Computed values

compound; case; functional; remark; ε(+2/+1) − E_VBM (orthorhombic Hf₀.₅Zr₀.₅O₂) [eV]
vacant O site near the interface of orthorhombic-phase Hf₀.₅Zr₀.₅O₂(100) on amorphous SiO₂; 0.7 Å deep in the o-phase Hf₀.₅Zr₀.₅O₂, relative to interface 1; HSE06; "one site in one model; a lower state of another sort isn't counted; this method missed its lab check"; 4.43